Calculations on TiCoPdAl (F-43m, no. 216) with r2SCAN meta-GGA yield a bulk modulus B of 168 GPa.
Calculations on MnPd3Au (C2/c, no. 15) with r2SCAN meta-GGA yield a bulk modulus B of 160 GPa.
Calculations on Cs2Zr(IO3)6 (R-3) with r2SCAN meta-GGA yield a bulk modulus B of 24 GPa.
With r2SCAN meta-GGA, we obtain for ScZr2Ga (P4/mmm, no. 123) a bulk modulus B of 86 GPa.
With r2SCAN+rVV10, we obtain for AgMgGaTe3 (Cm) a bulk modulus B of 44 GPa.
Calculations on Hf3ZrN (Cm) with r2SCAN meta-GGA yield a bulk modulus B of 137 GPa.
With r2SCAN meta-GGA, we obtain for IrZn2Ga (P63/mmc) a bulk modulus B of 144 GPa.
Calculations on C20H22N4O6 (P-1, no. 2) with r2SCAN+rVV10 yield a bulk modulus B of 14 GPa.
Calculations on Ba2Zn4GaSi3 (P-4m2) with r2SCAN meta-GGA yield a bulk modulus B of 63 GPa.
Calculations on Y2Co3IrP4 (P-4m2, no. 115) with r2SCAN meta-GGA yield a bulk modulus B of 172 GPa.
Calculations on Zr5AgIn3 (P63/mcm) with r2SCAN meta-GGA yield a bulk modulus B of 103 GPa.
Calculations on Ba2Sb2O2Se3 (C2/m, no. 12) with r2SCAN+rVV10 yield a bulk modulus B of 41 GPa.